## rhombohedral ordered Ge0.25Si0.75 (R3m), (11-20) surface, 3.9 Å film, hydrogen-capped
PBE results
electron affinity: 2.96 eV

## monoclinic ordered Sn0.5Ge0.5S0.5Se0.5 (Pm), two-dimensional crystal, 1 layer
HSE06@PBE results
remark: doubtful
electron affinity: 3.66 eV

## chalcopyrite NaPN2 (I-42d), (110) surface, 8.8 Å film
LDA results
electron affinity: 2.62 eV

## monoclinic CoC2N2S2 (C2/m), two-dimensional crystal, 1 layer
HSEsol results
electron affinity: 4.05 eV